DFT results

At the transition-state theory on ωB97M-V//r2SCAN+rVV10 level, MoO2Cl2 adsorbed on monoclinic HfO2(001) (aminated, bridging NH2: 3.8 nm⁻², bridging OH: 3.8 nm⁻²) (supercell area of 1.06 nm²) (remark: not checked against measurements; the slab has a lower form) shows an Arrhenius Ea for molecular desorption at 250 °C of 1.89 eV, a common logarithm of k_des in s⁻¹ for the molecularly adsorbed species leaving intact at 150 °C of -4.6, a common logarithm of k_des in s⁻¹ for the molecularly adsorbed species leaving intact at 250 °C of -0.2, a common logarithm of k_des in s⁻¹ for the molecularly adsorbed species leaving intact at 350 °C of 2.7 and a common logarithm of k_des in s⁻¹ for the molecularly adsorbed species leaving intact at 450 °C of 4.7.
According to transition-state theory on HSE06-D3(BJ)//r2SCAN+rVV10, HfCl4 adsorbed on a full inhibitor layer of (dimethylamino)dimethyl(octyl)silane (bound by SiMe2(nOct)(NMe2) + H* → SiC10H23* + C2H7N; 2.8 per nm²), less one molecule per cell, on amorphous SiO2 film surface with an areal OH density of 4.1/nm² (supercell area of 1.45 nm²) (remark: not checked against measurements; one patch of a glass that a learned potential made; the reference layer relaxed to a lower form; the slab has a lower form; with estimated vibrations) has an Arrhenius Ea for molecular desorption at 250 °C of 1.07 eV, a common logarithm of k_des in s⁻¹ for the molecularly adsorbed species leaving intact at 150 °C of 4.7, a common logarithm of k_des in s⁻¹ for the molecularly adsorbed species leaving intact at 250 °C of 7.2 and a common logarithm of k_des in s⁻¹ for the molecularly adsorbed species leaving intact at 350 °C of 8.8.